First-principles data

VSn2S5Se (Cm), sheet, 1 layer; vdW-DF (remark: doubtful); work function Φ: 6.15 eV